At the transition-state theory on ωB97M-V//r2SCAN+rVV10 level, (dimethylamino)dimethyl(3,3,3-trifluoropropyl)silane adsorbed on amorphous HfO2 film surface with an areal OH density of 6.7/nm² (1.19 nm² surface unit cell, gas-phase pressure of 10 Pa) (remark: not checked against measurements; one patch of a glass that a learned potential made) shows a log10 θeq of the intact molecule at 250 °C, neglecting reactions of -2.7.

At the transition-state theory on r2SCAN+rVV10 level, the reaction Mo(CO)6 → Mo(CO)5* + CO* at a full inhibitor layer of N,N-dimethylaniline (bound by PhNMe2 → C8H10N* + ½ H2; 2.0 per nm²) on bare Mo(110) surface (1.54 nm² surface unit cell, gas-phase pressure of 10 Pa) (remark: not checked against measurements; from a constrained structure, not a true saddle; with estimated vibrations) shows an Arrhenius activation energy of the reaction from the adsorbed state at 250 °C of 0.16 eV, a log10 of the frequency factor for reaction of the adsorbed molecule in s⁻¹ at 250 °C of 9.0, a log10 of the first-order rate constant for reaction of the adsorbed species, in s⁻¹, at 250 °C of 7.5 and a log10 of the reaction probability at 250 °C of -4.1.